## FER-SiO2 at T = 220 K, p = 3 bar
PBE-D3(BJ) results
energy above the quartz form: 10.3 kJ/mol per T

## ATO-framework AlAsO4 at T = 420 K and P = 8 bar
PBE-D3(BJ) results
energy above the quartz form: 10.9 kJ/mol per T